Crystal  Symmetry  Case  Method  Remark  Mean electron mass [m_e]
cesium hexafluorostannate  #225  -  r2SCAN  -  0.69
Sr2AsI  #166  -  GLLB-SC  -  0.47
germanium monoxide  #64  -  r2SCAN+rVV10  -  0.39
ZnPb3S4  R-3m  -  BEEF-vdW  -  0.28
wurtzite-derived Mg2PN3  -  +2.4% biaxial (100) strain at constant perpendicular cell length  HSE06  -  0.38
KAu2P  I-42d  +1.5% biaxial strain in the (001) plane, other dimensions held  PBEsol  doubtful  0.11
NbSeSH  R3m  -3% uniaxial strain along [11-20]  r2SCAN  doubtful  0.66
LiBrF6  #166  -  optB88-vdW  doubtful  2.58
Bi4Sn3O12 (bismuth tin oxide)  #139  with the lattice vectors of Bi4Ti3O12  rev-vdW-DF2  -  0.37
YAgO2 (yttrium silver oxide)  #166  -  rSCAN  -  0.62
SrCa3Ti4O12 (strontium calcium titanium oxide)  #38  -  r2SCAN  doubtful  0.76
Be4Zn2Se5Te  #156  -  PBEsol  -  0.20
BeCd6Se7  R3  -  optPBE-vdW  -  0.07
Sr3Ga2As4 (strontium gallium arsenide)  #15  -  r2SCAN  -  0.34
Ti3Pt2NiSi3 (titanium platinum nickel silicide)  #156  +1% [11-20] uniaxial strain  AK13  doubtful  0.57
La3TiO4Cl5  Pnma  -3% biaxial strain in the (100) plane, other dimensions held  r2SCAN+D3(BJ)  -  2.09
CdBe7S5Se3  P3m1  -  WC  -  0.50
C6H11AuCl2S3  #19  -1% [001] uniaxial strain  r2SCAN+D3(BJ)-ATM  -  2.25
lead zirconate  #167  +4.5% shear deformation between [1-100] and [0001]  PBEsol  -  0.34
carbon dioxide  #136  at 0.5 GPa  SCAN+rVV10  -  0.73
Ag3HfF7 (silver hafnium fluoride)  #8  -  r2SCAN  -  0.68
hexagonal perovskite barium nickelate  -  -  HSE06  doubtful  1.34
calcium selenite  #14  +1.5% (010) biaxial strain  PBEsol  -  1.21
BaSrAu2S2H2  P4mm  -  r2SCAN  -  0.27
Cs2ScI5  P4/mmm  +1.5% uniaxial strain along [001]  optB86b-vdW  doubtful  3.15
MgY2SnO6  P-6m2  -  r2SCAN  -  0.66
RbInI4O12  #5  +1% biaxial (001) strain at constant perpendicular cell length  PBEsol  -  1.71
C7H11NO4  #4  at 2 GPa  LDA  doubtful  3.55
LiAs3O8  #12  -1.5% (001) biaxial strain  r2SCAN  -  0.54
fluorine  #217  -  GLLB-SC  doubtful: the pseudopotential, basis or grid may have caused an error  0.68
LiLa2NbO6  P21/c  -  PBEsol  -  2.05
Pb3MgS4 (lead magnesium sulfide)  #123  +2% (001) biaxial strain  HSE06  -  0.18